Calculated properties

Q: What does DFT-HSE06 give for the (100) surface of Ti2Pd2In (space group P4/mbm) (14.7 Å film)?
A: The density of states within about 0.2 eV of the Fermi level is 0.589 states/eV per atom.

Task: estimate the DFT-r2SCAN result for a bromine-for-sulfur substitution (Br<sub>S</sub>) (next to 3 Sn) in HfS<sub>6</sub>Se<sub>2</sub>Sn<sub>3</sub> (space group C2/m, monoclinic) (1/12 substitution).
Answer: lattice constant a 12.95 Å, lattice constant b 7.594 Å, lattice constant c 7.406 Å, mean distance from the doped site to its 3 nearest neighbours 2.899 Å and change in volume per atom 1.969 %

Task: estimate the TASK result for a neutral tantalum-on-tungsten antisite (Ta<sub>W</sub>) in C<sub>4</sub>TaWZr<sub>2</sub> (space group P2/m, monoclinic) (32-atom host supercell).
Answer: density of states within about 0.4 eV of the Fermi level 0.261 states/eV per atom

Task: estimate the r2SCAN+SOC result for Zr substituting for In in Nb3In (space group Pm-3n) (1 in 8).
Answer: density of states within about 0.4 eV of the Fermi level 1.120 states/eV per atom